Compound	System	Method	Remark	Interatomic potential at 0.3 Å [eV]	Interatomic potential at 0.35 Å [eV]	Interatomic potential at 0.4 Å [eV]	Interatomic potential at 0.45 Å [eV]	Interatomic potential at 0.5 Å [eV]	Interatomic potential at 0.6 Å [eV]
free pair of neutral chlorine and rhodium atoms	lowest-energy state found, with respect to the isolated atoms	scalar-relativistic MP2	not checked against measurements	5437.3	3776.7	2628.6	1879.5	1381.7	794.0